According to r²SCAN+rVV10, SiH3Cl adsorbed on a free monolayer of MoS2 (coverage 0.72 per nm², intact) has a surface deformation energy of 0.00 eV, an adsorbate strain energy (distortion/interaction analysis) of 0.00 eV, an interaction energy between the deformed adsorbate and the deformed surface of -0.26 eV, a nonlocal correlation contribution to the adsorption energy (dispersion) of -0.19 eV, a ΔZPE of adsorption of 0.02 eV and a highest harmonic ν̃ of the adsorbate of 2250 cm-1.
According to ωB97X-D3(BJ), gaseous SeCl(SMe)⁺ (doublet, cation of: chloro(methanethiolato)selenium) has an internuclear separation R(Se–Cl) of 2.089 Å, an internuclear separation R(Se–S) of 2.114 Å and an angle subtended at Se by Cl and S of 99 deg.
At the RPBE//rev-vdW-DF2 level, the reaction Ti(N(CH3)2)2Cp(NH)* → Ti(HN(CH3)2)(N(CH3)2)CpN* on N/Ti-terminated TiN(100) (remark: this method puts whole depositions too far uphill) shows a reaction energy for separately adsorbed reactants and products of 0.32 eV.
According to PBE0-D3(BJ)//ωB97X-D3(BJ), the reaction HfCl(NH2)2(g) + e⁻ → Hf(NH2)2(g) + Cl⁻(g) (remark: not checked against measurements; the spin-orbit correction may lower a closed shell slightly too much) has a 0 K thermochemical threshold energy of 1.81 eV.
At the LAK on r²SCAN geometries level, an O atom (bonded to 3 In and 1 Zn; 2.23 Å from the defect) at an O vacancy (charge +2; the missing O was bonded to 2 In and 2 Zn; nearest metals Zn at 2.2 Å, In at 2.3 Å, In at 2.4 Å, Zn at 2.5 Å and Zn at 3.4 Å) in InGaZnO4 in the amorphous state (remark: such values missed their lab check; a learned potential made the glass) shows a C_Q(¹⁷O) of 3.36 MHz.
According to transition-state theory on rev-vdW-DF2//r²SCAN+rVV10, HfCl4 adsorbed on a full inhibitor layer of butanoic acid (bound by nPrCOOH + NH2* → C4H7O2* + NH3; 4.3 per nm²), less one molecule per cell, on amorphous Si3N4 surface with 4.3 NH2 nm⁻² and 4.3 NH nm⁻² (1.16 nm² cell, gas at 10 Pa) (remark: not checked against measurements; one patch of a glass that a learned potential made; the slab has a lower form; with estimated vibrations) has a lg θ_eq for molecular adsorption at 250 °C, with no reactions considered of -1.7.
At the HSE level, wz-GaN with a cation-site In concentration of 16.7% (stress-free, one quasi-random Ga40In8N48 cell, single domain) (remark: not checked against measurements) shows a piezoelectric stress constant e33 of 0.85 C m⁻², a piezoelectric stress constant e31 of -0.45 C m⁻², a piezoelectric stress constant e15 of -0.32 C m⁻² and an effective piezoelectric stress coefficient e31,f of a clamped film of -0.68 C m⁻².
According to r²SCAN+rVV10, the reaction Si-N + H2O → Si-OH + H-N of one molecule with one Si-N bond in amorphous Hf2Si2O5N2 (at one 1.7 Å bond picked as typical, with the attacked Si bonded to 2 O and 2 N, and the leaving N to 3 Si at angles of 122° and 123° to the bond) (remark: a learned potential made the glass; the highest of 2 saddles; the attacked bond doesn't fully break; a higher saddle may lie on the way) has a theoretical gamma-point energy gap of the simulation cell at the TS geometry of 3.20 eV.
According to transition-state theory on r²SCAN+rVV10, the reaction O-H* + Hf(OtBu)4 → O-Hf(OtBu)3* + tBuOH (Hf(OtBu)4 = tetrakis(tert-butoxo)hafnium) at a full inhibitor layer of bis(dimethylamino)dimethylsilane (bound by SiMe2(NMe2)2 + H* → SiC4H12N* + C2H7N; 2.1 per nm²), less one molecule per cell, on non-crystalline SiO2 with 4.1 surface OH groups per square nanometer (1.45 nm² cell, gas at 10 Pa) (remark: not checked against measurements; one patch of a glass that a learned potential made; the reference layer relaxed to a lower form; the slab has a lower form; with estimated vibrations) has a log10 of the reverse rate constant in s⁻¹ at 250 °C of 9.4, an E_a,des of the gaseous product at 250 °C (Arrhenius) of 0.26 eV, a log10 of the prefactor of desorption of the gaseous product in s⁻¹ at 250 °C of 14.5, a log10 of the desorption rate constant of the gaseous product in s⁻¹ at 250 °C of 12.1 and a decadic logarithm of the reaction probability per incident molecule at 250 °C of -5.0.
At the r²SCAN + transition-state theory with r²SCAN vibrations level, Al3Os2 (I4/mmm) (0.2 at.% excess Os) (remark: this method missed its lab check on diffusion in compounds; a lower path may exist; uses lower magnetic states in which it wasn't relaxed) shows an Arrhenius activation energy of the c-axis mass-transport diffusion coefficient of complete formula units (not a tracer coefficient) at 300 °C of 4.65 eV, a lg(D_∥c/(cm²/s)) for net, non-tracer transport of complete formula units, T = 100 °C of -64.4, a lg(D_∥c/(cm²/s)) for net, non-tracer transport of complete formula units, T = 300 °C of -42.5, a lg(D_∥c/(cm²/s)) for net, non-tracer transport of complete formula units, T = 400 °C of -36.4, a pre-exponential factor of the net-transport (non-tracer) diffusion coefficient of whole formula units along the c axis of 0.02 cm²/s and a diffusional activation volume, net transport of stoichiometric formula units rather than tracer, c direction of 1.07 atomic volumes.
At the harmonic transition-state theory on RPBE//rev-vdW-DF2 level, *Mo(NH)Br2 → *MoBr2 + *NH on β-Mo2N(001) (Mo/N-terminated) (remark: the saddle has no imaginary mode on a rigid slab) shows a base-10 logarithm of the forward reaction rate constant in s⁻¹ at 200 °C of 4.9, a base-10 logarithm of the forward reaction rate constant in s⁻¹ at 300 °C of 6.4, a base-10 logarithm of the forward reaction rate constant in s⁻¹ at 400 °C of 7.5 and a log10(k_rev/s⁻¹) at 300 °C, per site at unit coverages of 3.9.
At the rev-vdW-DF2//r²SCAN+rVV10 level, the reaction [C6H6N]* + MoO2Cl2 → Cl* + [C6H6N]MoO2Cl* at a full inhibitor layer of aniline (bound by aniline → C6H6N* + H*; 4.5 per nm²) on bare C54-phase TiSi2(001) (1.57 nm² cell) (remark: not checked against measurements; from a constrained structure, not a true saddle; the slab has a lower form; the top may be a constrained point on the way into the layer) shows an apparent activation energy relative to the separated reactants of 0.84 eV.
At the HISS level, Sn on In's site with added H near the interface of amorphous Al2O3 on bixbyite In2O3(001) (6.6 Å into the bixbyite In2O3 from interface 1) (remark: one site in one model; shallow levels aren't counted) shows a most stable charge state from the valence-band maximum to the conduction-band minimum of bixbyite In2O3 of 2 e.
According to ωB97M-V//ωB97X-D3(BJ), the gas-phase dissociative electron attachment e⁻ + Mo(NtBu)(NMe2) → Mo(NtBu)⁻ + NMe2 (remark: not checked against measurements) has a 0 K thermochemical threshold energy of 2.65 eV.
According to RPBE//rev-vdW-DF2, the reaction Ru(acac)3(g) + 9 Zn(C2H5)2(g) → Ru(s) + 9 Zn(g) + 45/2 C2H4(g) + 6 CO(g) + 21/2 H2(g) (acac: acetylacetonate) (remark: this method missed its lab check, putting depositions too far uphill) has an electronic energy change of the reaction, ΔE of 23.54 eV, a ΔG_rxn (200 °C, each gas at 1 bar) of -4.31 eV, a ΔG_rxn (300 °C, each gas at 1 bar) of -9.36 eV and a ΔG_rxn (400 °C, each gas at 1 bar) of -14.38 eV.
According to CCSD(T)//PBE0-D3(BJ), the gas-phase reaction InF3(py) → InF3 + pyridine (py: pyridine) has a DH_298 (bond dissociation enthalpy) of 156.2 kJ mol⁻¹.